Task: estimate the GGA-PBEsol result for a supported Bi_4 cluster on bare c-TaN(100) with a distorted substrate (lowest heaped or upright form) (remark: a soft, vacancy-free slab, unlike the real crystal).
Answer: shortest Bi-Bi distance in the cluster 3.00 Å, nearest-neighbour distance to surface N 2.76 Å, total Bader charge of the cluster -0.49 e, Hirshfeld-partitioned net spin moment on the supported cluster 0.0 Bohr magnetons and adhesion energy of the cluster to the support, without cluster relaxation energy (positive = attractive) 5.10 eV

Task: estimate the r2SCAN+rVV10 result for Bi_4 supported on Si(100)(2×1)-H, two H per dimer (one on each dimer atom) (lowest flat-lying form) (remark: the flat form isn't level).
Answer: shortest Bi-Bi distance in the cluster 2.93 Å, nearest-neighbour distance to surface H 2.97 Å, total Bader charge of the cluster 0.09 e, Hirshfeld-partitioned net spin moment on the supported cluster 0.0 Bohr magnetons and adhesion energy of the cluster to the support, without cluster relaxation energy (positive = attractive) 0.43 eV